| formula | symmetry | case | functional | remark | result |
|---|---|---|---|---|---|
| amorphous In-Ga-Zn oxide (In:Ga:Zn = 2:1:1) | - | O atom (bonded to 2 In and 2 Zn; 3.28 Å from the defect) at interstitial H (charge +1; as a hydroxyl; nearest metals In at 2.6 Å, In at 2.8 Å, Ga at 2.8 Å, In at 2.9 Å and Ga at 3.1 Å) | LAK on r2SCAN geometries | such values missed their lab check; a learned potential made the glass | quadrupole coupling C_Q of ¹⁷O -2.16 MHz |
| Rh | Fm-3m, No. 225 | in uniaxial strain normal to (100), lateral lattice held | r²SCAN | run without spin, though a magnetic state lies lower at the highest stress; past the first instability in r2SCAN | strain energy (at 12% tensile strain) 211.4 meV/atom; strain energy (at 15% tensile strain) 307.8 meV/atom; strain energy (at 18% tensile strain) 412.0 meV/atom; strain energy (at 21% tensile strain) 520.1 meV/atom; strain energy (at 24% tensile strain) 629.2 meV/atom; strain energy (at 27% tensile strain) 738.1 meV/atom |
| CaF2 | Fm-3m, No. 225 | fluorite-type structure, in shear on (111) along [11-2], other stresses relaxed | RPBE | not checked against measurements; in r2SCAN an instability sets in before the peak | engineering shear strain at the peak stress 17.5 % |
| AlCo | Pm-3m, No. 221 | substrate-free layer, 1.27 nm thick, parallel to the (100) plane, 9 atomic layers, both faces Al-terminated | GGA-PBEsol | - | largest atomic magnetic moment 0.49 μB; lowest atomic magnetic moment (negative if opposed to the largest) 0.00 μB; net sum of the atomic magnetic moments (per 9-atom cell) 1.30 μB |
| polar orthorhombic (Pca21) Hf0.5Zr0.5O2 with Mo on 12.5% of the cation sites and compensating vacancies on 6.25% of the cation sites | - | stress-free, one quasi-random Zr14Hf12Mo4O64 cell, uniform polarization reversal with oxygen crossing the cation planes, through Pbcm | r2SCAN+rVV10 | - | volume per cation site (at the transition state) 32.78 Å³; calculated band gap (at the transition state) 1.63 eV |
| gaseous ZnEt(NMe2) | - | name: (dimethylamido)(ethyl)zinc | binary-encounter-Bethe (BEB) theory on Hartree-Fock orbitals with an ωB97M-V threshold | not checked against measurements | electron-impact ionization rate coefficient (Maxwellian electrons, kT = 2 eV) 7.1e-16 m³/s; electron-impact ionization rate coefficient (Maxwellian electrons, kT = 3 eV) 4.3e-15 m³/s; electron-impact ionization rate coefficient (Maxwellian electrons, kT = 5 eV) 2.4e-14 m³/s; electron-impact ionization rate coefficient (Maxwellian electrons, kT = 10 eV) 1.2e-13 m³/s |
| peroxide center from intrinsic hole trapping (q = +2) in amorphous indium-gallium-zinc oxide with a metal atom ratio of 3:2:1 | - | on atoms within a few Å of an O site at the top of the valence band, originally bonded to Ga at 1.96 Å, Zn at 1.97 Å, Zn at 2.04 Å, In at 2.32 Å | HISS | a learned potential made the glass; not checked against measurements, and a related check on crystals missed; a single hole may be bound too weakly; one site in one model | effective correlation energy U -0.53 eV |
| Ge-doped polar orthorhombic ZrO2 (Pca2₁) with Ge on 6.25% of cation sites | - | (001) film at -1% biaxial strain, one quasi-random Zr30Ge2O64 cell, uniform polarization reversal with oxygen crossing the cation planes, through Pbcm | r2SCAN+rVV10 | - | volume per cation site (at the transition state) 32.64 Å³; calculated band gap (at the transition state) 4.08 eV |
| a-SiO2 with a Si-CH3 coverage of 4.1 nm⁻² | - | reaction Mo(CO)6 → MoC6O6(CH3)* (in which the surface's Si-C bond parts, with what it took from the surface in brackets), 1.45 nm² cell | r2SCAN+rVV10 | one patch of a glass that a learned potential made; the slab may have a lower form | O-Si distance at the transition state (a bond that the reaction forms) 2.98 Å; C-C distance at the transition state (a bond that the reaction forms) 1.63 Å; Si-C distance at the transition state (a bond that the reaction breaks) 2.25 Å; lower bound on the transition state's imaginary frequency 155 cm-1 |
| amorphous InGaZnO4 of low density (5.53 g/cm³) | - | O atom (bonded to 1 In and 2 Zn; 3.50 Å from the defect) at an O vacancy holding one H (charge +1; as H on metal; the missing O was bonded to 1 Ga and 3 Zn; nearest metals Ga at 1.9 Å, Zn at 2.1 Å, Zn at 2.7 Å, Zn at 3.3 Å and Zn at 3.4 Å) | HSE06 on r2SCAN geometries | such values missed their lab check; a learned potential made the glass | quadrupole coupling C_Q of ¹⁷O 3.66 MHz |
| TiSi2 | Fddd, No. 70 | bound S–vacancy pair, with the vacancy on the Si site,, S next to 5 Ti and 7 Si, including the vacancy's formation, S taken from H2S with release of H2, removed Si referred to the pure element | PBEsol on rescaled r2SCAN geometries | not checked against measurements | solution energy (without zero-point energy) -0.08 eV; solution energy (with zero-point energy from r2SCAN) -0.17 eV |
| Al3Sc | Pm-3m | free-standing 1.16 nm diameter [110] nanowire, 36 atoms per repeat, as Al27Sc9, 300 K, current along the wire | RPBE on rescaled r2SCAN geometries | not checked against measurements | ballistic conductance 5.17 G₀; ballistic conductance per cross-sectional area 0.368 ×10¹⁵ S/m²; ratio to the bulk's ballistic conductance per area 0.654; ratio to the bulk's conductivity (at the same constant relaxation time) 0.183 |
| Si0.5Ge0.5(100)-(2×1), with one F on each dimer atom | - | etch step F(g) → F (on the site's own Si), with the surface's Ge-Si (the named bond) parted (the first reaction of F• near the Si-Ge dimer bond of (*Ge)2(*GeF)SiF), at a site where one Si atom starts bonded to F at 1.59, Ge at 2.38, Ge at 2.39, Ge at 2.46 Å, 1.22 nm² cell | rev-vdW-DF2//r2SCAN+rVV10 | not checked against measurements; one random arrangement of the alloy | reaction energy (from the separated reactants to the product) -4.59 eV |
| anatase TiO2 | - | Fe substitutional on Ti (Fe_Ti), charge -2, spin 2, about D2d symmetry, nucleus: Ti with 6 O at 1.87 to 2.02 Å, 3.02 Å from the atom with the most spin, mean of 4 alike | DD-PBE0 on HSE06 geometries | - | net spin on the atom (in its Voronoi cell) -0.004 electrons |
| pristine Cu(111) | - | reaction OctSH → SH* + C8H17* (OctSH = 1-octanethiol), 1.48 nm² cell | rev-vdW-DF2//r2SCAN+rVV10 | not checked against measurements | reaction energy (from the separated reactants to the adsorbed products) -1.10 eV |
| Hf0.5Zr0.5O2, polar orthorhombic Pca21 structure, O sublattice 3.12% vacant with no charge compensation | - | (111) film at +2% biaxial strain, one quasi-random Hf16Zr16O62 cell, single domain, axis 1 the long one and 3 along the polarization as counted from fluorite | GGA-PBEsol | not checked against measurements | piezoelectric constant d33,f of a clamped film (along its normal) -1.44 pm/V |
| acetic acid adsorbed on bare β-Si3N4(0001) | - | coverage 0.67 per nm², reacted: split into C2H3O (on N and Si) and OH (on Si), 1 C-O bond opened | rev-vdW-DF2//r2SCAN+rVV10 | not checked against measurements; the surface is metastable, as it has a lower form; other products may be lower | reactive adsorption energy from the gas (negative if exothermic) -5.60 eV |
| AlH3 adsorbed on Al/Ni-terminated NiAl(110) | - | - | r2SCAN+rVV10//rev-vdW-DF2 | the same calculation in rev-vdW-DF2 missed its lab check on binding energies | harmonic free energy of adsorption at 10 Pa (200 °C) -1.29 eV; harmonic free energy of adsorption at 10 Pa (300 °C) -1.04 eV; harmonic free energy of adsorption at 10 Pa (400 °C) -0.80 eV |
| electron-induced heterolytic cleavage GaF2Cl → GaF2⁺ + Cl⁻ in the gas phase | - | - | ωB97M-V//ωB97X-D3(BJ) | not checked against measurements | thermochemical threshold energy at 0 K 9.77 eV |
| initially bare Ir(111), after adsorbing 5.2 Cl per nm² | - | 0.76 nm² cell | r2SCAN+rVV10 | this method missed its lab check on level shifts | work function 4.92 eV; change in work function from the unmodified surface -0.73 eV |
| rutile GeO2 | P42/mnm, No. 136 | N substitutional on O (N_O), charge 0, spin 1/2, about C2v symmetry, nucleus: O with 3 Ge at 1.88 to 1.92 Å, 2.69 Å from the atom with the most spin, mean of 4 alike | PBEsol on HSE06 geometries | - | isotropic ¹⁷O hyperfine coupling a -4.75 MHz; axial ¹⁷O hyperfine coupling b (A∥ = a + 2b) -4.60 MHz; quadrupole coupling eQVzz/h of ¹⁷O 7.48 MHz; net spin on the atom (in its Voronoi cell) 0.026 electrons |
| CuAl2 | I4/mcm | F trapped at a vacancy of Al, F next to 2 Al, including the vacancy's formation, F taken from HF with release of H2, removed Al referred to the pure element | RPBE on rescaled r2SCAN geometries | not checked against measurements | solution energy (without zero-point energy) 0.71 eV; solution energy (with zero-point energy from r2SCAN) 0.65 eV |
| CdBaGe | P63/mmc, No. 194 | r2SCAN structure | HSE06 + Boltzmann transport with a constant mean free path | not checked against measurements; its Fermi surface is small, so slight doping could change this greatly | transverse orbital magnetoresistance Δρ/ρ (averaged over three axes, with field times mean free path at 100 T nm) 4.5 %; transverse orbital magnetoresistance Δρ/ρ (averaged over three axes, with field times mean free path at 1000 T nm) 250 %; longitudinal orbital magnetoresistance Δρ/ρ (averaged over three axes, with field times mean free path at 100 T nm) 0.17 %; longitudinal orbital magnetoresistance Δρ/ρ (averaged over three axes, with field times mean free path at 1000 T nm) 2.3 % |
| dimer-reconstructed Si(100)-(2×1) surface with each dimer atom capped by one H | - | etch step (*Si)2SiCl2 + Cl2(g) → (*Si)SiCl3 + *SiCl (Cl2 breaking the Si-Si back bond; once the site has reacted with 1 HCl), 1.18 nm² cell | r2SCAN+rVV10 | - | zero-point correction to the adsorption energy before reaction 0.02 eV; zero-point correction to the reaction energy (from the separated reactants to the product) 0.04 eV |
| Pd_3 cluster on the clean m-HfO2(-111) surface | - | lowest form found, unreacted with the surface | GGA-PBEsol | the same calculation in r2SCAN+rVV10 missed its lab check | binding energy per atom against isolated adatoms (positive if bound) 0.38 eV; energy to detach one atom as an isolated adatom 0.88 eV; energy per atom relative to the bulk metal 1.75 eV; binding energy per atom against free atoms (positive if bound) 2.69 eV |
| gaseous AlMe2I | - | name: iododimethylaluminium | ωB97M-V//ωB97X-D3(BJ) | - | I 5p share of the orbital emptied by vertical ionization 81 %; C 2p share of the orbital emptied by vertical ionization 16 %; root-mean-square radius of the orbital emptied by vertical ionization 2.0 Å |
| Er-doped tetragonal (P42/nmc) Hf0.5Zr0.5O2 with Er on 6.25% of cation sites and compensating vacancies on 1.56% of O sites | - | clamped to the polar phase's (001) plane at 0% biaxial strain, in its own lowest orientation, one quasi-random Hf15Zr15Er2O63 cell | GGA-PBEsol | not checked against measurements; the tetragonal cell is distorted, and is tetragonal only on average | mean optical permittivity 5.25 |
| gaseous CFI2 | - | name: fluorodiiodomethyl radical | ωB97M-V//ωB97X-D3(BJ) | - | change in the cation's energy on relaxing from the neutral's geometry -0.60 eV; change in the anion's energy on relaxing from the neutral's geometry -1.29 eV |
| Zr | P63/mmc, No. 194 | Ag_Zr at the (0001) I2 stacking fault | r²SCAN | not checked against measurements | segregation energy (on the site nearest the fault plane, negative if bound) -0.064 eV; segregation energy (on the lowest site near the fault, negative if bound) -0.174 eV |
| oxygen vacancy near the a-Al2O3/a-In3GaZn2O8 interface | - | 5.2 Å into the amorphous Al2O3 from interface 1, total charge +1, reaction: H in the O vacancy → the vacancy + H on a nearby anion | r²SCAN | one path at one site in one model; only H's modes are counted; not checked against measurements | zero-point correction to the forward barrier (with hydrogen) -0.040 eV; zero-point correction to the forward barrier (with deuterium) -0.028 eV; zero-point correction to the reverse barrier (with hydrogen) -0.143 eV; zero-point correction to the reverse barrier (with deuterium) -0.101 eV; zero-point correction to the reaction energy (with hydrogen) 0.103 eV; zero-point correction to the reaction energy (with deuterium) 0.073 eV |
| F on Se's site in free-standing monolayer 2H-MoSe2 | - | - | HSE06 | such sites, shapes and spins missed their lab check | net spin moment (charge +1) 0.0 μB; distance from the F atom to its nearest neighbour, Mo (charge +1) 2.20 Å; Bader charge of the F atom (charge +1) -0.74 e; net spin moment (charge 0) 1 μB; distance from the F atom to its nearest neighbour, Mo (charge 0) 2.14 Å; Bader charge of the F atom (charge 0) -0.75 e |
| Ti(NH2)CpCl adsorbed on N/Ti-terminated TiN(100) | - | - | rev-vdW-DF2 | - | net Bader charge on the adsorbate -0.21 e; work function change on adsorption (one adsorbate per 1.07 nm²) -0.06 eV; highest harmonic wavenumber of the adsorbate 3441 cm-1 |